DFT results

* single Mo atom adsorbed on a pseudomorphic Au bilayer on Ru(0001): r²SCAN+rVV10 (remark: the added element's arrangement is assumed) shortest adatom–Au bond length at the global-minimum site 2.59 Å, adatom height at the lowest-energy site, relative to the outermost atom of the clean surface 1.97 Å, q_Bader at the most stable adsorption site 0.85 e, absolute Hirshfeld spin moment of the adatom at its most stable site 3.71 Bohr magnetons
* Cu_1 on Au(111): r²SCAN+rVV10 shortest adatom–Au bond length at the global-minimum site 2.49 Å, adatom height at the lowest-energy site, relative to the outermost atom of the clean surface 1.77 Å, q_Bader at the most stable adsorption site 0.31 e, absolute Hirshfeld spin moment of the adatom at its most stable site 0.00 Bohr magnetons, hcp versus fcc hollow energy difference, hcp minus fcc 0.029 eV